Q: What does r²SCAN+rVV10 give for monoclinic C6H6BrCuNO4 (space group P2_1/c)?
A: The mean Bader basin volume (N) is 9.3 Å³, the mean Bader basin volume (H) is 4.7 Å³, the mean Bader basin volume (Cu) is 9.9 Å³, the mean Bader basin volume (C) is 9.5 Å³, the mean Bader basin volume (O) is 15.0 Å³ and the mean Bader basin volume (Br) is 38.5 Å³.

Task: estimate the r²SCAN+U result for NaPu4Br10 (space group I4/m).
Answer: mean Bader basin volume (Na) 10.6 Å³, mean Bader basin volume (Pu) 24.2 Å³ and mean Bader basin volume (Br) 36.3 Å³

Task: estimate the r2SCAN result for Zr7As4 (space group C2/m).
Answer: mean Bader basin volume (Zr) 17.3 Å³ and mean Bader basin volume (As) 24.8 Å³

Q: What does r2SCAN give for orthorhombic Ti2Co2In (space group Immm)?
A: The mean Bader basin volume (Ti) is 11.1 Å³, the mean Bader basin volume (Co) is 16.8 Å³ and the mean Bader basin volume (In) is 19.6 Å³.

Q: What does r2SCAN give for tetragonal ScMg3Cu4 (space group P4/mmm)?
A: The mean Bader basin volume (Sc) is 11.2 Å³, the mean Bader basin volume (Mg) is 6.0 Å³ and the mean Bader basin volume (Cu) is 24.1 Å³.

Task: estimate the r²SCAN+rVV10 result for Tl3PrNd2Se6 (space group C2/m).
Answer: mean Bader basin volume (Tl) 31.3 Å³, mean Bader basin volume (Pr) 20.8 Å³, mean Bader basin volume (Nd) 20.1 Å³ and mean Bader basin volume (Se) 35.3 Å³

Task: estimate the r2SCAN result for orthorhombic V14CrIr (space group Cmmm).
Answer: mean Bader basin volume (V) 12.5 Å³, mean Bader basin volume (Cr) 13.8 Å³ and mean Bader basin volume (Ir) 22.1 Å³

Q: What does r2SCAN give for tetragonal Ba2RhPd3In4 (space group P-4m2)?
A: The mean Bader basin volume (Ba) is 26.6 Å³, the mean Bader basin volume (Rh) is 24.1 Å³, the mean Bader basin volume (Pd) is 25.4 Å³ and the mean Bader basin volume (In) is 22.6 Å³.

Task: estimate the r2SCAN result for monoclinic BaMgF6 (space group C2/m).
Answer: mean Bader basin volume (Ba) 23.2 Å³, mean Bader basin volume (Mg) 4.5 Å³ and mean Bader basin volume (F) 14.8 Å³

Q: What does r²SCAN+rVV10 give for orthorhombic K5SiP3 (space group Pnma)?
A: The mean Bader basin volume (K) is 23.3 Å³, the mean Bader basin volume (Si) is 13.3 Å³ and the mean Bader basin volume (P) is 45.2 Å³.

Task: estimate the r2SCAN result for La3Rh2Cu2Ge4 (space group Immm).
Answer: mean Bader basin volume (La) 22.1 Å³, mean Bader basin volume (Rh) 18.9 Å³, mean Bader basin volume (Cu) 18.3 Å³ and mean Bader basin volume (Ge) 20.6 Å³

Task: estimate the r2SCAN result for monoclinic CoInTiS3 (space group P2_1/m).
Answer: mean Bader basin volume (Co) 11.9 Å³, mean Bader basin volume (In) 28.3 Å³, mean Bader basin volume (Ti) 9.1 Å³ and mean Bader basin volume (S) 24.6 Å³